Calculated properties

Crystal; Symmetry; Functional; Magnetic moment [μB per atom]
BiInMoO6; Pca21; r²SCAN; 0.00